Computed values

Crystal & Space group & System & lab value & Method & Remark & Surface energy γ [J m-2] \\
\hline
monoclinic In2AlAs3(010) & Cc, no. 9 & thickness t = 19.2 Å & - & DFT-PBEsol & doubtful: it includes the strain energy of another functional's geometry & 0.70 \\
cubic AcH2(111) & Fm-3m, no. 225 & thickness t = 16.9 Å & - & DFT-PBEsol & - & 0.67 \\
hexagonal WP(10-10) & P63mc, no. 186 & thickness t = 5.2 Å & - & DFT-PBEsol & - & 1.31 \\
trigonal In2ScAlAs4(11-20) & P3m1, no. 156 & thickness t = 10.6 Å & - & PET-MAD-S 1.6 (machine-learned potential) & - & 0.62 \\
orthorhombic ScIn2N3(100) & Cmc21, no. 36 & thickness t = 16.0 Å & - & DFT (LDA) & doubtful: it includes the strain energy of another functional's geometry & 1.57 \\
fcc Ti(111) & - & thickness t = 19.0 Å & Ti (phase not stated): mean surface energy = 1.7 J/m² (high temperature, printed temperature unit doubtful) & PET-OMat-S (machine-learned potential) & - & 1.57 \\
PtPdSi2 & Pmc21 & (010) surface, 6.0 Å film & - & DFT-PBE & doubtful: it includes the strain energy of another functional's geometry & 1.90 \\
AlN & Fm-3m & (001) surface, 10.1 Å film & - & PBE+D4 & doubtful: it includes the strain energy of another functional's geometry & 2.00 \\